Calculated properties

According to MACE-MPA-0 (machine-learned potential), ZrWS₂ (zirconium tungsten sulfide) (Pmm2, No. 25) has a ΔHf of -0.79 eV/atom. At the PBE level, BaCaNb₂O₆ (barium calcium niobium oxide) (Pmm2, No. 25) (remark: doubtful: it includes the strain energy of another functional's geometry) shows a ΔHf of -2.76 eV/atom. At the PBE level, TaBGe2 (R3m) (remark: doubtful: it includes the strain energy of another functional's geometry) shows a ΔHf of 0.18 eV/atom. According to r²SCAN, Ti₄Si₃Ge (P2/m, No. 10) has a ΔHf of -0.51 eV/atom. At the PBE level, MgZn₃GeO₆ (R3m, No. 160) shows a ΔHf of -1.55 eV/atom. At the PW91 level, Ta₂GeSi₃ (Amm2, No. 38) (remark: doubtful: it includes the strain energy of another functional's geometry) shows a ΔHf of -0.28 eV/atom. At the PET-OMAD-S (machine-learned potential) level, V3Nb3CN5 (Cm) shows a ΔHf of -1.14 eV/atom. At the LDA level, HfZrSi₂O₈ (Cmm2, No. 35) (remark: doubtful: it includes the strain energy of another functional's geometry) shows a ΔHf of -3.34 eV/atom. According to PET-OMat-S (machine-learned potential), a nanosheet of Re₂SeS₃ has a ΔHf of -0.34 eV/atom. At the PBE level, CdHgSSe (P3m1, No. 156) shows a ΔHf of -0.38 eV/atom. At the PBE level, Pb₃ZrTi₂O₉ (lead zirconium titanium oxide) (Pm, No. 6) shows a ΔHf of -2.38 eV/atom. According to PBE, Pb₂ZnCl₆ (lead zinc chloride) (I4/mmm, No. 139) has a ΔHf of -1.02 eV/atom.